Calculated properties

1. low-density non-crystalline InGaZnO₄ (mass density 5.53 g/cm³), O atom (bonded to 2 Ga and 1 Zn; 3.32 Å from the defect) at interstitial H (charge +1; as a hydroxyl; nearest metals Ga at 2.5 Å, In at 2.7 Å, In at 2.7 Å, In at 2.8 Å and Zn at 3.1 Å): r²SCAN (remark: not checked against measurements; a learned potential made the glass; without the cell's charged background, about 0.2 eV higher per unit of positive charge; with the core hole its sign may differ) initial-state O 1s binding-energy shift (relative to its element's mean in the defect-free film) -0.24 eV, initial-state O 1s binding-energy shift (relative to the same atom without the defect) 0.25 eV